We ran DFT-HSE06 on Cu substituting for Pd (14-fold site) in Pd5AuIn3 [P63/mcm] (1 in 20) and found that its density of electronic states g(E) within roughly 0.4 eV on either side of the Fermi level is 0.288 states/eV per atom.

We ran DFT-HSE06 on ordered Sn$_{0.25}$Si$_{0.75}$ [Pm] and found that its density of electronic states g(E) within roughly 0.4 eV on either side of the Fermi level is 0.075 states/eV per atom.

When v$_\text{Ti}^{×}$ in TaTiGe [I4/mmm] (simulation box of 30 atoms) is calculated with HISS, the density of electronic states g(E) within roughly 0.4 eV on either side of the Fermi level is 0.470 states/eV per atom.

We ran LAK on Zr$_2$TiHf$_5$O$_2$ [I4/mmm] and found that its density of electronic states g(E) within roughly 0.4 eV on either side of the Fermi level is 0.667 states/eV per atom.